DFT results

We ran r2SCAN+D4 on Hf3Se2 (I4/mmm) and found that its density is 10.73 g/cm³ and its states at Fermi level is 0.29 per eV per atom.